Simulation summary

## adsorbate-free Ir (111) facet, surface Ir atom (bonded to 9 Ir, and to O of the adsorbate; 0.1 Å above the adsorbate-free surface's top heavy atom; one of 6 alike) beside reacted O3 (split into O2 (on Ir) and O (on Ir)), coverage = 0.98/nm2
RPBE ΔSCF on r2SCAN+rVV10 geometries results
remark: other products may be lower
core-level Ir 4f7/2 binding energy (from the Fermi level, calibrated to one measured line): 60.58 eV
core-level Ir 4f7/2 binding-energy shift (relative to the substrate's own line): -0.22 eV